Calculated properties

According to r2SCAN, RuTi16Mg15O48 (R3) has a calculated density of 4.06 g/cc, an energy relative to competing phases of 41 meV per atom and a cohesive energy E_c of 6.19 eV per atom.